Compound	Symmetry	Functional	Volumetric mass density [g cm⁻³]	Average nearest-neighbour interatomic distance [Å]	Lattice parameter along the a axis [Å]	Smallest separation between any zirconium atom and another atom [Å]	lab value
ZrS2	Fm-3m, #225	r²SCAN	4.216	2.708	6.255	2.708	ZrS2 (hexagonal, P-3m1): density = 3.82 g/cm³ (298 K)